Computed values

HSE06-D3(BJ)//r2SCAN+rVV10 with a ωB97M-V cluster correction predicts that the reaction O-Al(iBu)2* → O-AlH(iBu)* + Me2C=CH2 (β-hydride elimination; following O-H* + Al(iBu)3 → O-Al(iBu)2* + isobutane; the grafted Al is bonded to one O and one OH of the surface) on (101) surface of α-cristobalite SiO2 with 4.9 Q³ silanols per nm² (cell area 1.63 nm²) (remark: not checked against measurements; a higher saddle may lie on the way) has an Ea of 1.93 eV and an Ea,rev (from adsorbed products) of 0.68 eV.
RPBE//r2SCAN+rVV10 gives the reaction InMe2* → InMe* + Me* (further dissociation; following InMe3 → InMe2* + Me*; the grafted In is bonded to two Ge of the surface) on bare Ge(100), with buckled dimers (p(2×2)) (1.28 nm² cell) (remark: not checked against measurements) an activation energy Ea of 0.37 eV and a reverse activation barrier Ea(rev) of 0.99 eV.